Simulation summary

GeSi8As7 [P2/m, no. 10], temperature: 300; Boltzmann equation in r²SCAN; direction-averaged lattice contribution to the thermal conductivity at room temperature from Boltzmann transport theory at the r2SCAN level: 23.76 W/m-K; lowest directional κ_L at room temperature (r2SCAN): 2.68 W/m-K; r2SCAN anisotropy ratio (max/min) of the lattice thermal conductivity κ_L at room temperature: 18.4; mean relative phonon linewidth at room temperature (r2SCAN): 0.4 %; ratio of coherence conductivity κ_c to total lattice thermal conductivity κ_L at room temperature (BTE with the r2SCAN functional): 0.47 %